r2SCAN+U gives Ti3O5 in P2/c an average Ti Bader charge of 2.17 e and an average O Bader charge of -1.30 e.

r2SCAN + SOC gives Cs3La2ScSe6 in C2/m a spin splitting of the valence band of 0.00 meV, a linear-in-k valence-band spin-splitting parameter of 0.00 eV Å, a spin-splitting energy ΔE (CB) of 0.00 meV and a conduction band spin splitting parameter αc of 0.00 eV Å.